DFT results

Ti3Ru2Rh in P4/mmm | DFT (r2SCAN) | resistivity times mean free path along worst axis: 19.1 ×10⁻¹⁶ Ω m²